DFT results

wurtzite GaN (P63mc), interstitial Be, charge +2, C3v symmetry
functional: RPBE at r²SCAN's lattice
average distance between the defect Be atom and 3 neighboring N atoms: 1.686 Å